[r²SCAN+rVV10] K2Tl2Te2S (space group C2/m): 6s-projected local density of states at the Fermi level per eV per thallium atom = 0.027, 6p-projected local density of states at the Fermi level per eV per thallium atom = 0.007, 5s-projected local density of states at the Fermi level per eV per tellurium atom = 0.001, 5p-projected local density of states at the Fermi level per eV per tellurium atom = 0.076, 3p-projected local density of states at the Fermi level per eV per sulfur atom = 0.006
[r²SCAN+U shifted to the HSE06 gap] CuMoF6 (copper molybdenum fluoride) (space group P-1): refractive index at 589 nm nearly normal to the ac plane = 1.78, refractive index at 589 nm in a direction 40° from the a axis = 1.92, refractive index at 41° from [001] at a wavelength of 589 nm = 2.25
[DFT-r2SCAN] sodium plumbite (Na2PbO2) (space group Pbcn): heat of formation = -1.45 eV/atom
[DFT-r2SCAN] Rb2AgInF6 (rubidium silver indium fluoride) (space group Fm-3m): electric field gradient V_zz at Rb = 0.00 ×10²¹ V/m², electric field gradient V_zz at Ag = 0.00 ×10²¹ V/m², electric field gradient V_zz at In = 0.00 ×10²¹ V/m², electric field gradient V_zz at F = 8.59 ×10²¹ V/m², F quadrupolar asymmetry parameter η_Q = 0.00
[DFT-r2SCAN] V3WIr4 intermetallic (space group Pmmm): DOS at the Fermi level (SOC included) = 0.90 per eV per atom, spin-orbit-corrected cohesive energy E_coh = 6.36 eV/atom
[DFT-r2SCAN] Mg2HfPd3 intermetallic (space group Cmmm): heat of formation = -0.70 eV/atom
[r²SCAN+U shifted to the HSE06 gap] NiTlCs2OF5 (space group I4mm): refractive index at 589 nm (E ⊥ c) = 1.69, c-axis refractive index at 589 nm = 1.84
[DFT-r2SCAN] HfTi2Nb2 intermetallic (space group P2_1/m): calculated E_g (with SOC) = 0.00 eV
[DFT-r2SCAN] Ga2Cu2PtPdTi2 (space group P-4m2): nearest-neighbour Cu–Ga distance = 2.63 Å, nearest-neighbour Pd–Ga distance = 2.63 Å, nearest-neighbour Ti–Cu distance = 2.64 Å, nearest-neighbour Ti–Pt distance = 2.64 Å
[DFT-r2SCAN] Ni3PdGe4 (nickel palladium germanide) (space group Pm): interband part of Im ε(ω) at a photon energy of 3 eV = 15, interband part of Im ε(ω) at a photon energy of 5 eV = 11
[DFT-r2SCAN] GaCs3Ge2O7 (space group C2/c): avg. Bader charge (Cs) = 0.87 e, avg. Bader charge (Ga) = 1.94 e, avg. Bader charge (Ge) = 2.42 e, avg. Bader charge (O) = -1.34 e
[DFT-r2SCAN] Ba2SnGe3 (space group Fmmm): bare plasma frequency ω_pl = 3.74 eV, Fermi-surface rms average of v_F = 6.18 ×10⁵ m/s, ρ_0λ product = 23.0 ×10⁻¹⁶ Ω m², smallest principal plasma frequency = 2.65 eV, largest principal plasma frequency = 4.56 eV, resistivity scaling figure of merit ρλ for the best axis = 16.6 ×10⁻¹⁶ Ω m²
[DFT-r2SCAN] ZrAuGaAl intermetallic (space group Pmmm): Ga 4p electron count per atom (filled states) = 2.3, DOS-weighted average of E − E_F over occupied Ga 4p states = -3.45 eV, Al 3p electron count per atom (filled states) = 2.1, DOS-weighted average of E − E_F over occupied Al 3p states = -3.72 eV
[r²SCAN+rVV10 shifted to the HSE06 gap] Rb2PmYSe4 (rubidium promethium yttrium selenide) (space group P2/m) (remark: 4f levels left out): calculated onset energy in excess of the band gap E_g = 0.61 eV, direct absorption onset at α = 10 μm⁻¹ = 3.44 eV, direct-transition absorption coefficient α(589 nm) = 0.00 per μm, theoretical maximum power conversion efficiency of a 0.5 μm thick solar cell from direct absorption = 2.5 %
[DFT-r2SCAN] Zr3Sn4Sb2 (zirconium tin antimonide) (space group C2): unscreened Drude plasma frequency ħω_p = 3.69 eV, lowest bare plasma energy over all polarisations = 3.58 eV, lowest bulk plasmon energy = 16.03 eV, solar absorptance α_s (opaque) = 40 %, daylight transmission at 10 nm thickness = 14 %, energy width ΔE of the hyperbolic window = 0.00 eV
[r²SCAN+SOC] Hf2Pt2AlBi (space group I-42d): spin splitting ΔE_VB = 24 meV, valence-band spin-splitting strength α_v = 0.15 eV Å, magnitude of the conduction-band spin splitting = 25 meV, spin-splitting coefficient α_CB = 0.43 eV Å
[DFT-r2SCAN] Na3BiSiO7C (space group P2_1/m): energy above the convex hull = 13 meV per atom, E_coh per atom = 4.95 eV/atom, mass per unit volume = 4.20 g/cm³, formation enthalpy with spin-orbit coupling = -2.017 eV/atom
[DFT-r2SCAN] RhPtAl intermetallic (space group I4mm): density of electronic states at ε_F = 0.44 per eV per atom
[DFT-r2SCAN] lithium ditungstate (Li2W2O7) (space group P-1): stiffness matrix element C44 = 32.9 GPa, stiffness matrix element C55 = 39.1 GPa, stiffness matrix element C66 = 26.1 GPa, stiffness matrix element C14 = -0.3 GPa, stiffness matrix element C15 = 6.8 GPa, stiffness matrix element C16 = -3.5 GPa
[DFT-r2SCAN] Al2Cu2Ni2ZrHf (space group P-4m2): electric field gradient V_zz at Cu = 0.31 ×10²¹ V/m², Cu quadrupolar asymmetry parameter η_Q = 0.89, magnitude of the Cu quadrupole coupling constant = 1.67 MHz, highest ν_NQR(Cu) = 0.940 MHz
[DFT-r2SCAN] Fe2NiB2 (iron nickel boride) (space group P4/mbm): interband part of Im ε(ω) at a photon energy of 0.5 eV = 62, interband part of Im ε(ω) at a photon energy of 0.75 eV = 39, interband part of Im ε(ω) at a photon energy of 1 eV = 31, interband part of Im ε(ω) at a photon energy of 1.25 eV = 28, interband part of Im ε(ω) at a photon energy of 1.5 eV = 25, interband part of Im ε(ω) at a photon energy of 2 eV = 20
[r²SCAN+rVV10] K2PmDySe4 (space group P2/m): energy offset between the first and second valence bands = 0.00 eV
[DFT-r2SCAN] HfW3Fe8 intermetallic (space group P3m1): Hf 5d electron count per atom (filled states) = 3.2, DOS-weighted average of E − E_F over occupied Hf 5d states = -2.56 eV, W 5d electron count per atom (filled states) = 5.1, DOS-weighted average of E − E_F over occupied W 5d states = -2.47 eV, Fe 3d electron count per atom (filled states) = 6.7, DOS-weighted average of E − E_F over occupied Fe 3d states = -2.72 eV
[DFT-r2SCAN] Ta2FeB2 (tantalum iron boride) (space group Immm): C_abs/V of a small sphere in water (400–700 nm) = 14 μm²/μm³, C_abs/V of a small sphere in water (700–1350 nm) = 5.2 μm²/μm³
[DFT-r2SCAN] PrTaO4 (space group P21/c): avg. Bader charge (Pr) = 2.28 e, avg. Bader charge (Ta) = 3.03 e, avg. Bader charge (O) = -1.33 e
[DFT-r2SCAN] Au2InBi intermetallic (space group Pm): energy width ΔE of the hyperbolic window = 0.00 eV, average interband ε₂ between 800 and 2500 nm = 63
[r²SCAN+U] Ca2RhPuO6 (calcium rhodium plutonium oxide) (space group P2_1/c): heat of formation = -2.69 eV/atom
[r²SCAN+rVV10] K3Sc3HfSe8 (potassium scandium hafnium selenide) (space group R-3m): effective mass of conduction electrons within the a–b plane = 0.62 m0, effective electron mass in the c direction = 1.6 m0
[r²SCAN+U] Ba2Mn2TiSi2O9(PO4) (space group P-1): shear modulus of elasticity = 39.9 GPa, Young's modulus = 103 GPa, negative ratio of transverse to axial strain = 0.29, mass per unit volume = 4.33 g/cm³, bulk modulus = 70.7 GPa, universal anisotropy index (5G_V/G_R + K_V/K_R − 6) = 1.5
[DFT-r2SCAN] ZnGa4Al15 (space group P4/mmm) (remark: metallic, and in good metals electrons carry most of the heat): B/G = 2.97, v_l = 5.59 km s⁻¹, speed of sound (transverse waves) = 2.70 km s⁻¹, Debye velocity = 3.03 km s⁻¹, Debye temperature θ_D = 358 K, theoretical minimum κ_L = 0.96 W/m-K
[r²SCAN+rVV10] Tl3Mn2PaTe6 (thallium manganese protactinium telluride) (space group C2/m): calculated band-gap energy = 0.83 eV
[DFT-r2SCAN] NiPd2As2 (nickel palladium arsenide) (space group Ibam): As 4p electron count per atom (filled states) = 3.5, DOS-weighted average of E − E_F over occupied As 4p states = -4.17 eV